Computed values

| formula | symmetry | case | theory | remark | result |
|---|---|---|---|---|---|
| KPt2S3 | R-3m | O on S's site | r²SCAN with HSE06 band edges | - | transition level above valence band (0/-1) 2.08 eV; transition level below conduction band (0/-1) 0.04 eV |
| In2Te2Se | Cc | interstitial H | r²SCAN+rVV10 with HSE06 band edges | - | transition level above valence band (+1/-1) 1.32 eV; transition level below conduction band (+1/-1) 0.36 eV |
| Mg2Ni3P | R-3m | (10-11) face, Mg-terminated, with Ni beneath | DFT (r2SCAN) | - | work function 3.9 eV |
| CaAlO(BO3) | Ccc2 | (010) surface, ending in O over Ca | DFT (r2SCAN) | - | surface energy 0.4 J/m² |
| Co2ZnGe | Fm-3m | (111) surface, ending in half a plane of Zn over Co | DFT (r2SCAN) | - | tensile surface stress averaged over directions 1.9 N/m |
| BaAgF6 | P-1 | Vac_Ba^0, Ba-rich regime | DFT (r2SCAN) | - | unrelaxed formation energy 14.39 eV; change of net moment 0.0 μB |
| β-Si3N4 | - | Zn_Si | hybrid DFT (HSE06) | further charges may be stable | emission width at 300 K (electron capture at charge -1) 0.68 eV |
| ordered Mg0.2Cd0.8Te | I-4m2 | Fe_Mg | r²SCAN+rVV10 with HSE06 band edges | - | zero phonon line (electron capture at charge +1) 1.36 eV; relaxation energy (electron capture at charge +1) 0.15 eV; mean phonon energy (electron capture at charge +1) 21 meV; lower bound on the Huang Rhys factor (electron capture at charge +1) 7.0; classical barrier to nonradiative capture (electron capture at charge +1) 2.50 eV; emission peak if radiative (electron capture at charge +1) 1.21 eV |